Computed values

When Hf3Cr2GaN (space group Fd-3m) (double counting: fixed, bands: r2scan, kelvin: 600) is calculated with r2SCAN+DMFT at 600 K with a fixed double counting, paramagnetic, the band gap of the paramagnetic state from DMFT is 0.0 eV, the long-time local moment from DMFT is 1.82 Bohr magnetons and the instantaneous local moment from dynamical mean-field theory is 2.71 Bohr magnetons.

When Fe7Ni2Al (space group P4/mmm) (double counting: fixed, bands: r2scan, kelvin: 600) is calculated with r2SCAN+DMFT at 600 K with a fixed double counting, paramagnetic, the band gap of the paramagnetic state from DMFT is 0.0 eV.